compound & symmetry & system & functional & remark & mean electron effective mass [m_e] \\
\hline
Li$_3$AgCl$_3$Br & I4mm, No. 107 & - & GGA-PBEsol & - & 0.38 \\
Li$_6$VBr$_2$Cl$_6$ & Fm$\bar{3}$m, No. 225 & - & DFT-LDA & - & 1.26 \\
K3AuSi3Ge & Pmn21 & - & optB88-vdW & - & 0.66 \\
PtS$_2$ & P$\bar{3}$m1, No. 164 & 2D sheet, 4 monolayers & PBE+D3(BJ) & - & 0.36 \\
Sc4In4AlGaN10 & Pm & - & r²SCAN & doubtful & 0.55 \\
CrPS$_4$ & C2/m, No. 12 & 2D sheet, 1L & rev-vdW-DF2 & - & 1.07 \\
ordered SnS$_{1.5}$Se$_{0.5}$ & Cm, No. 8 & 2D sheet, 4 monolayers & r2SCAN+D3(BJ) & doubtful & 0.38 \\
ScGaAlInO$_6$ & R3, No. 146 & - & GGA-PBE & - & 0.35 \\
LaScBiAlO$_6$ & R3, No. 146 & - & revPBE & - & 1.16 \\
Hg$_2$Zn$_3$S$_4$Se & R3m, No. 160 & - & GGA-PBEsol & doubtful: the gap is so narrow that the bands may be inverted & 0.06 \\
AlGaCl6 & C2 & sheet, 2 layers & PBE+D4 & doubtful & 1.18 \\
Ge$_3$CSi$_4$O$_{16}$ & C2, No. 5 & - & r²SCAN & - & 0.55 \\
In$_3$Al$_2$P$_4$As & R3m, No. 160 & - & DFT-LDA & - & 0.09 \\
SnZn$_3$O$_4$ & Cm, No. 8 & - & GGA-PBEsol & - & 0.38 \\
Ag3NbTeS3 & R3m & - & GGA-PBEsol & - & 1.26 \\
Ca$_4$HfZr$_3$S$_{12}$ & Pm, No. 6 & - & r²SCAN & - & 0.54 \\
ordered Sn$_{0.25}$Si$_{0.75}$C & P$\bar{4}$3m, No. 215 & - & GGA-PBEsol & - & 0.59 \\
W3MoSeS5Te2 & Pm & - & PBE+D3(BJ) & - & 0.60 \\
Zr$_4$N$_4$Cl$_3$Br & - & 2D sheet & GGA-PBE & - & 0.32 \\
KLiBi$_2$O$_6$ & R32, No. 155 & - & r²SCAN & - & 0.97 \\
ordered W$_{0.5}$Mo$_{0.5}$O$_3$ & Pm, No. 6 & - & GGA-PBE & doubtful & 0.75 \\
Bi2Te3 & R-3m & sheet, 1 layer & PBEsol+D3(BJ) & - & 0.09 \\
1T-SnSe2 & P-3m1 & sheet, 2 layers & rev-vdW-DF2 & - & 0.31 \\
ordered Sc$_{0.5}$In$_{0.5}$N & R$\bar{3}$m, No. 166 & - & GGA-PBE & doubtful & 0.70 \\